DFT results

Within GGA-PBE, Si₂Te₃S (C2) is found to have a mean separation ⟨d⟩ between sulfur and its 2 closest neighbors of 2.182 Å and a mean separation ⟨d⟩ between tellurium and its 2 closest neighbors of 2.542 Å.
SnGe2S5O (P1) was studied in r²SCAN, where its mean separation ⟨d⟩ between sulfur and its 2 closest neighbors equals 2.303 Å.
Ba₂TeS₅ (Cmm2) was studied in GGA-PBEsol, where its mean separation ⟨d⟩ between sulfur and its 2 closest neighbors equals 2.608 Å.
Within PBE+D3(BJ), Se₂S (C2) is found to have a mean separation ⟨d⟩ between sulfur and its 2 closest neighbors of 2.270 Å.